Computed values

Compound; Symmetry; Case; Theory; Remark; Result
cubic gallium(III) arsenide; F-43m, no. 216; Al solute atom at an Ga lattice site, coherent TB on (111),, rotation twin, charge state 0, relative to the same site in the bulk; r²SCAN (VASP); not checked against measurements; "site energy E_site in hexagonal (ABA) stacking at a distance of 1.2 Å from the central plane of the fault in the anion-face direction -0.002 eV; E_site at d = 2.0 Å from the fault center (cation-face side, cubic layer) -0.009 eV; site energy at 4.5 Å from the fault center toward the anion face (cubic stacking) -0.002 eV; E_site at d = 5.3 Å from the fault center (cation-face side, cubic layer) 0.000 eV"
hexagonal germanium; P63/mmc, no. 194; P-on-Ge substitutional defect at the (0001)-plane I3 (T2) SF, defect charge +1, its bulk site taken as zero; PBEsol on rescaled r²SCAN geometries (VASP); not checked against measurements; "E_site at d = 1.2 Å from the fault center (hexagonal layer) 0.005 eV; site energy at 2.1 Å from the fault center (cubic stacking) 0.006 eV"
Al3Sc; Pm-3m; W on Sc's site at the coherent twin boundary on (111), a mirror twin, relative to its site in the bulk; r²SCAN (VASP); "not checked against measurements; the reference site may not be converged"; "E_seg (0.0 Å from the fault midplane, coordinated by 12 Al) 0.043 eV; E_seg (2.3 Å from the fault midplane, coordinated by 12 Al) -0.103 eV; E_seg (4.7 Å from the fault midplane, coordinated by 12 Al) 0.071 eV"
cubic carborundum; F-43m, no. 216; substitutional V on the Si site at the (111) intrinsic stacking fault, charge state +1, relative to its bulk site on the lower-energy side of the polar fault; HSE06 on r²SCAN geometries (VASP); "not checked against measurements; uncertain by about 0.01 eV from the potential step across the fault"; "site energy at 0.3 Å from the fault center toward the cation face (hexagonal stacking) 0.136 eV; site energy E_site in hexagonal (ABA) stacking at a distance of 2.2 Å from the central plane of the fault in the anion-face direction 0.216 eV; E_site at d = 2.8 Å from the fault center (cation-face side, cubic layer) 0.037 eV"